Simulation summary

* substrate-free Hf0.5Zr0.5O2 film 6 cation layers thick, cut parallel to the (-111) plane of the monoclinic P21/c crystal, Hf and Zr in alternate planes, bare, doped with 2 N for O and 1 O vacancy per 44 Å² cell, dopants in the outermost cation layer: one-shot HSE06 on r2SCAN+rVV10 orbitals and geometries (remark: the same calculation in r2SCAN+rVV10 missed its lab check) segregation energy relative to dopants at the film center (negative when segregation is favored) -0.465 eV per N
* substrate-free HfO2 film 6 cation layers thick, cut parallel to the (001) plane of the monoclinic P21/c crystal, 2×1 cell, bare, doped with 2 N for O and 1 O vacancy per 53 Å² cell, dopants in the outermost cation layer: LDA on r2SCAN+rVV10 geometries (remark: the same calculation in r2SCAN+rVV10 missed its lab check) segregation energy relative to dopants at the film center (negative when segregation is favored) -0.905 eV per N